Simulation summary

α-AlF3(01-12) plus one AlF3 unit, reaction Al* + 3 F* + 2 HI(g) → AlFI2(g) + 2 HF(g) at the added Al atom (originally bonded to 5 F), 1.92 nm² cell / RPBE//r2SCAN+rVV10 (remark: r2SCAN+rVV10 missed its lab check on which materials etch) / overall reaction energy per atom removed: 2.37 eV
clean Ru(0001), reaction Ru(C6H6)(chd) → C12H13Ru* + H* (by C-H scission; Ru(C6H6)(chd) = (benzene)(1,3-cyclohexadiene)ruthenium) at a full inhibitor layer of aniline (bound by aniline → C6H6N* + ½ H2; 1.9 per nm²), 1.57 nm² cell, gas at 10 Pa / transition-state theory on optB88-vdW//r2SCAN+rVV10 (remark: not checked against measurements; a spectator ligand has slipped on or left its metal; an unconfirmed saddle; assumes that the H is carried off; the top may be a constrained point on the way into the layer; with estimated vibrations) / common logarithm of the net per-site reaction rate in s⁻¹ at 150 °C, competition from other reactions ignored: 1.6 / common logarithm of the net per-site reaction rate in s⁻¹ at 250 °C, competition from other reactions ignored: 1.0 / common logarithm of the net per-site reaction rate in s⁻¹ at 350 °C, competition from other reactions ignored: 0.7